Calculated properties

Crystal	Symmetry	Functional	Remark	ΔE_f [eV/atom]
Sr2Hg4TlIn	R-3m	PET-OMAD-S (machine-learned potential)	-	-0.44
Gd2OsSi3	P63/mmc	PBE+U	-	-0.65
SrAl2Si2	P-3m1	PET-MAD-S 1.6 (machine-learned potential)	-	-0.36
Cs3Rb3O2Br2	Fmmm	SevenNet-0+D3(BJ) (machine-learned potential)	-	-1.44
L12 Pt3In	Pm-3m	LAK	-	-0.44
GeSiC2	P3m1	DFT (PBEsol)	-	0.06
KCoZn3F9	Cc	PBE+U	-	-2.58
Nb4CN3	P3m1	PET-MAD-S 1.6 (machine-learned potential)	-	-1.01
LiFeS2O8	C2/m	DFT (PBE)	doubtful: it includes the strain energy of another functional's geometry	-1.41
ZrPt3SSe7	P3m1	PBE+D3(BJ)	-	-0.66
ordered AlAs0.5Sb0.5	P3m1	DFT (PBEsol)	-	-0.23
Ca2FeNbO6	P4/mmm	WC	doubtful: it includes the strain energy of another functional's geometry	-2.53